CeIrSi(201) surface (P213) / DFT-r2SCAN / work function Φ: 3.59 eV
MoGa31Sb8As24 (Cm) / r2SCAN+rVV10 / bulk elastic modulus: 67 GPa